{"compound": "monoclinic Mg8Cd7ZnSe8S8", "space_group": "Cm", "method": "HSEsol", "calculated Eg [eV]": 2.43}
{"compound": "CrVO4-type TlPO4", "method": "hybrid DFT (HSE06)", "calculated Eg [eV]": 2.56}
{"compound": "scheelite-type BaMoO4", "method": "hybrid DFT (HSE06)", "calculated Eg [eV]": 5.50, "expt.": "optical gap = 4.5 eV (scheelite, powder, ball-milled 5 h at 500 rpm, crystallite size 24 nm, UV-Vis absorption)"}
{"compound": "rhombohedral GdLuI6", "space_group": "R3", "method": "hybrid DFT (HSE06)", "calculated Eg [eV]": 3.58}
{"compound": "monoclinic LiBaLuS3", "space_group": "C2/m", "method": "DFT (r2SCAN)", "calculated Eg [eV]": 2.10}
{"compound": "monoclinic Sn3Te4", "space_group": "C2/m", "method": "hybrid DFT (HSE06)", "calculated Eg [eV]": 0.00}
{"compound": "triclinic (NO2)8Ir(AsF6)7F6", "space_group": "P-1", "method": "hybrid DFT (HSE06)", "calculated Eg [eV]": 2.18}
{"compound": "hexagonal HoPdIn", "space_group": "P-62m", "method": "DFT (r2SCAN)", "remark": "4f levels left out", "calculated Eg [eV]": 0.00}
{"compound": "monoclinic Ba2SiTe4", "space_group": "P21/m", "method": "DD-RSH-CAM with spin-orbit coupling", "calculated Eg [eV]": 2.02}
{"compound": "orthorhombic LiZn3Ga", "space_group": "Cmcm", "method": "r²SCAN+rVV10", "calculated Eg [eV]": 0.00}
{"compound": "tetragonal Ge7MoTe16", "space_group": "I-4", "method": "hybrid DFT (HSE06)", "calculated Eg [eV]": 0.54}
{"compound": "orthorhombic Y4Mo4O11", "space_group": "Pbam", "method": "hybrid DFT (HSE06)", "calculated Eg [eV]": 0.73}
{"compound": "tetragonal MgZnSi2P4", "space_group": "I-4", "method": "hybrid DFT (HSE06)", "calculated Eg [eV]": 1.99}
{"compound": "triclinic C4H6ON2S2", "space_group": "P-1", "method": "hybrid DFT (HSE06)", "calculated Eg [eV]": 3.74}
{"compound": "orthorhombic CaAl2Se2S2", "space_group": "Fddd", "method": "hybrid DFT (HSE06)", "calculated Eg [eV]": 4.08}
{"compound": "orthorhombic NaCN2H", "space_group": "Pbcm", "method": "PBE0", "calculated Eg [eV]": 6.20}
{"compound": "HgIn2Se3", "space_group": "Pmma", "method": "hybrid DFT (HSE06)", "calculated Eg [eV]": 1.18}
{"compound": "orthorhombic Sr3Sn2O7", "space_group": "Cmcm", "method": "DD-r²SCANH with spin-orbit coupling", "calculated Eg [eV]": 5.42}
{"compound": "triclinic La12In20O47Te", "space_group": "P1", "method": "hybrid DFT (HSE06)", "calculated Eg [eV]": 2.33}
{"compound": "triclinic CuGe12Si16P3", "space_group": "P1", "method": "HSE06 with spin-orbit coupling", "calculated Eg [eV]": 0.57}
{"compound": "monoclinic Rh4SnSb3", "space_group": "Pm", "method": "r²SCAN+rVV10", "calculated Eg [eV]": 0.00}
{"compound": "tetragonal SrHfO3", "space_group": "I4/mcm", "method": "an optimally tuned hybrid with spin-orbit coupling", "calculated Eg [eV]": 6.47, "expt.": "SrHfO3 (cubic perovskite, Pm-3m): band gap = 6.1 eV"}
{"compound": "rhombohedral InNbO3", "space_group": "R-3", "method": "hybrid DFT (HSE06)", "calculated Eg [eV]": 1.10}
{"compound": "tetragonal SrCuTeF", "space_group": "P4/nmm", "method": "hybrid DFT (HSE06)", "calculated Eg [eV]": 2.54}